First-principles data

r2SCAN gives a Ga atom (neighbours O at 1.84, 1.90 and 1.92 Å; H at 1.61 Å; nearest metal Zn at 3.08 Å; 1.62 Å from the defect) at an O vacancy holding two H (charge 0; as two H on metals; the missing O was bonded to 2 Ga and 1 Zn; nearest metals Zn at 1.8 Å, Ga at 2.0 Å, Ga at 2.2 Å, In at 3.6 Å and Zn at 3.7 Å) in amorphous InGaZnO$_{4}$ generated with a cooling rate of 270 K/ps (remark: such values missed their lab check; a learned potential made the glass; includes a lasting rearrangement of the glass) a quadrupole coupling C_Q of ⁷¹Ga of 34.2 MHz and a field-gradient asymmetry η of 0.11.